DFT results

| Formula | Space group | System | Method | Remark | Result |
|---|---|---|---|---|---|
| TiNb2Ge | Cmcm | - | PBEsol+DMFT | - | highest long-lived on-site d-electron moment in the paramagnetic (PM) phase 0.125 Bohr magnetons; maximum equal-time d-shell moment 1.752 Bohr magnetons; effective mass enhancement 1.143 |
| wolframite-type NiMoO4 | P2/c | Co substituting for Ni, 1 in 4 | PBEsol+DMFT | not the ground state | highest long-lived on-site d-electron moment in the paramagnetic (PM) phase 2.785 Bohr magnetons; maximum equal-time d-shell moment 2.830 Bohr magnetons |
| BaSrCaFeO6 | F-43m | - | PBEsol+DMFT | - | highest long-lived on-site d-electron moment in the paramagnetic (PM) phase 2.643 Bohr magnetons; maximum equal-time d-shell moment 2.957 Bohr magnetons |
| InSb-IV | Cmcm | Mo_In (site 1 of 2), on 1 of 12 sublattice sites | PBEsol+DMFT | - | highest long-lived on-site d-electron moment in the paramagnetic (PM) phase 2.022 Bohr magnetons; maximum equal-time d-shell moment 2.588 Bohr magnetons |
| Ti2Co2Ni2GaAl | P-4m2 | - | PBEsol+DMFT | - | highest long-lived on-site d-electron moment in the paramagnetic (PM) phase 0.435 Bohr magnetons; maximum equal-time d-shell moment 1.592 Bohr magnetons |
| Co2PtCu2 | Immm | - | PBEsol+DMFT | - | highest long-lived on-site d-electron moment in the paramagnetic (PM) phase 1.278 Bohr magnetons; maximum equal-time d-shell moment 1.758 Bohr magnetons; effective mass enhancement 3.656 |
| CaCo4P2 | P42/mnm | - | PBEsol+DMFT | - | highest long-lived on-site d-electron moment in the paramagnetic (PM) phase 0.234 Bohr magnetons; maximum equal-time d-shell moment 1.423 Bohr magnetons |
| NiAl7 | Fm-3m | neutral v_Ni, 64-atom host supercell | PBEsol+DMFT | - | highest long-lived on-site d-electron moment in the paramagnetic (PM) phase 0.039 Bohr magnetons; maximum equal-time d-shell moment 0.971 Bohr magnetons |
| Cs2RhF4Cl2(100) surface | I4/mmm | 6.9 Å slab | PBEsol+DMFT | - | highest long-lived on-site d-electron moment in the paramagnetic (PM) phase 0.834 Bohr magnetons; maximum equal-time d-shell moment 1.364 Bohr magnetons |
| CsRbNbI6 | F-43m | - | PBEsol+DMFT | - | highest long-lived on-site d-electron moment in the paramagnetic (PM) phase 0.991 Bohr magnetons; maximum equal-time d-shell moment 1.753 Bohr magnetons |
| MnCdAl4O8 | F-43m | - | PBEsol+DMFT | - | highest long-lived on-site d-electron moment in the paramagnetic (PM) phase 4.838 Bohr magnetons; maximum equal-time d-shell moment 4.854 Bohr magnetons |
| Tl2CrFeF6 | I4/mmm | Zn_Tl, on 1 of 6 sublattice sites | PBEsol+DMFT | - | highest long-lived on-site d-electron moment in the paramagnetic (PM) phase 3.925 Bohr magnetons; maximum equal-time d-shell moment 3.955 Bohr magnetons |
| Au | Im-3m | Co_Au, 3.12% Co-doped | PBEsol+DMFT | - | highest long-lived on-site d-electron moment in the paramagnetic (PM) phase 1.908 Bohr magnetons; maximum equal-time d-shell moment 1.988 Bohr magnetons |
| TiTaFeCo | F-43m | - | PBEsol+DMFT | - | highest long-lived on-site d-electron moment in the paramagnetic (PM) phase 0.660 Bohr magnetons; maximum equal-time d-shell moment 1.784 Bohr magnetons; effective mass enhancement 1.883 |
| RuCo2Ni2Al5 | Amm2 | - | PBEsol+DMFT | - | highest long-lived on-site d-electron moment in the paramagnetic (PM) phase 0.269 Bohr magnetons; maximum equal-time d-shell moment 1.347 Bohr magnetons; effective mass enhancement 1.363 |
| MnCo2CuN | P2/m | - | PBEsol+DMFT | - | highest long-lived on-site d-electron moment in the paramagnetic (PM) phase 3.290 Bohr magnetons; maximum equal-time d-shell moment 3.504 Bohr magnetons |
| MnRu4Ge3 | I4/mmm | Al substituting for Ge (14-fold site), 1 in 12 | PBEsol+DMFT | - | highest long-lived on-site d-electron moment in the paramagnetic (PM) phase 3.337 Bohr magnetons; maximum equal-time d-shell moment 3.552 Bohr magnetons |
| V2CrS4Se2 | P3m1 | P_Se (site 2 of 2), on 1 of 8 sublattice sites | PBEsol+DMFT | - | highest long-lived on-site d-electron moment in the paramagnetic (PM) phase 0.518 Bohr magnetons; maximum equal-time d-shell moment 2.122 Bohr magnetons |
| CaTi2O4-type MgCr2O4 | - | neutral v_O (next to 3 Cr and 2 Mg), 42-atom host supercell | PBEsol+DMFT | not the ground state | highest long-lived on-site d-electron moment in the paramagnetic (PM) phase 3.585 Bohr magnetons; maximum equal-time d-shell moment 3.702 Bohr magnetons |
| Cu3P2O8 | R3 | - | PBEsol+DMFT | not the ground state | highest long-lived on-site d-electron moment in the paramagnetic (PM) phase 0.904 Bohr magnetons; maximum equal-time d-shell moment 0.957 Bohr magnetons |
| FePt3(100) surface | I4/mmm | 7.7 Å slab | PBEsol+DMFT | - | highest long-lived on-site d-electron moment in the paramagnetic (PM) phase 2.951 Bohr magnetons; maximum equal-time d-shell moment 3.063 Bohr magnetons |
| hexagonal TiB2 | - | Cr_Ti, 25% Cr-doped | PBEsol+DMFT | - | highest long-lived on-site d-electron moment in the paramagnetic (PM) phase 0.643 Bohr magnetons; maximum equal-time d-shell moment 2.030 Bohr magnetons |
| PdTe2 | P-3m1 | I_Te, 16.7% I-doped | PBEsol+DMFT | - | highest long-lived on-site d-electron moment in the paramagnetic (PM) phase 0.034 Bohr magnetons; maximum equal-time d-shell moment 0.825 Bohr magnetons |
| WVS3Se | P3m1 | P substituting for S (site 1 of 6), 1 in 18 | PBEsol+DMFT | - | highest long-lived on-site d-electron moment in the paramagnetic (PM) phase 0.548 Bohr magnetons; maximum equal-time d-shell moment 1.855 Bohr magnetons |
| VO2(010) surface | P-1 | 5.0 Å slab | PBEsol+DMFT | - | highest long-lived on-site d-electron moment in the paramagnetic (PM) phase 1.886 Bohr magnetons; maximum equal-time d-shell moment 2.139 Bohr magnetons |
| Ti3GaCN | P-3m1 | neutral Ti vacancy (next to 3 N), 48-atom cell | PBEsol+DMFT | - | highest long-lived on-site d-electron moment in the paramagnetic (PM) phase 0.109 Bohr magnetons; maximum equal-time d-shell moment 1.536 Bohr magnetons |
| TiMn2Sb | Fm-3m | - | PBEsol+DMFT | - | highest long-lived on-site d-electron moment in the paramagnetic (PM) phase 0.496 Bohr magnetons; maximum equal-time d-shell moment 1.959 Bohr magnetons; effective mass enhancement 1.579 |
| HMnNiO3 | Cmc21 | neutral v_Ni, 24-atom host supercell | PBEsol+DMFT | - | highest long-lived on-site d-electron moment in the paramagnetic (PM) phase 3.878 Bohr magnetons; maximum equal-time d-shell moment 3.963 Bohr magnetons |
| V3N2 | R-3c | - | PBEsol+DMFT | - | highest long-lived on-site d-electron moment in the paramagnetic (PM) phase 0.181 Bohr magnetons; maximum equal-time d-shell moment 1.779 Bohr magnetons; effective mass enhancement 1.311 |
| orthorhombic FeSi2 | - | - | PBEsol+DMFT | - | highest long-lived on-site d-electron moment in the paramagnetic (PM) phase 0.065 Bohr magnetons; maximum equal-time d-shell moment 1.556 Bohr magnetons |
| Fe6Al2B | P-62m | - | PBEsol+DMFT | - | highest long-lived on-site d-electron moment in the paramagnetic (PM) phase 1.730 Bohr magnetons; maximum equal-time d-shell moment 2.267 Bohr magnetons |
| SrNiSO2 | Cmcm | - | PBEsol+DMFT | - | highest long-lived on-site d-electron moment in the paramagnetic (PM) phase 0.000 Bohr magnetons; maximum equal-time d-shell moment 1.161 Bohr magnetons |